rVV10 gives a neutral aluminum vacancy defect (v_Al) (site 1 of 2) in Al₃InP₂As₂ (Amm2) (relative to the pure elements, supercell of 32 atoms) (remark: doubtful: it includes the strain energy of another functional's geometry) a formation energy of 2.85 eV.
LC-ωPBE predicts that SiTe₂ (P4₁2₁2) has a computed band-gap energy of 6.06 eV.
HSE06 gives CrTi₂Zr₂N₅ (I4/mmm) a magnetic moment of 0.29 Bohr magnetons per atom.
PBEsol predicts that the (11-20) surface of RbScTe2 (P63/mmc) (10.6 Å film) has an E_surf of 0.41 J/m².
PET-OMat-S (machine-learned potential) predicts that Ni₃RuY₄(110) (P4/mmm) (thickness t = 9.5 Å) has an E_surf of 1.11 J/m².
PBEsol gives Ru2BiPb3 (C2/m) a mean density of states in a window of roughly ±0.4 eV centred on EF of 0.600 states/eV per atom, a GH of 32.07 GPa, a Young's modulus E in the Hill approximation of 77.27 GPa, a highest zone-center phonon frequency of the computed cell of 209.1 cm-1, a ν_VRH of 0.204 and a vL (polycrystal) of 2.714 km s⁻¹.
PBEsol predicts that Sn₂Cs₂O₃ (R3̄m) has an incompressibility of 25 GPa.
rev-vdW-DF2 gives YPo (Fm3̄m) an incompressibility of 56 GPa.
HSE06 predicts that Ag₂CaSe₂(112̄0) (P3̄m1) (thickness t = 8.6 Å) has a CBM depth below vacuum of 3.45 eV.
r2SCAN+D3(BJ)-ATM predicts that Nb₂ScSi₂(100) (P4/mbm) (thickness t = 17.1 Å) has a workfunction of 3.86 eV.
HSE06 predicts that Sc substituting for Y (site 1 of 3) in Y5Ag (P4/mmm) (1 in 20) has an energy of substitution of 0.10 eV.
PBEsol gives substitutional carbon on the boron site (C_B) (10-fold site) in Mn₅B₃ (Fmmm) (substitution level 1/12) a mean density of states in a window of roughly ±0.4 eV centred on EF of 0.869 states/eV per atom, a DOS spin polarization near EF of 27.72 %, a total spin moment per cell of 25.85 μ_B and a maximum spin magnetic moment on a single atom of 1.347 μ_B.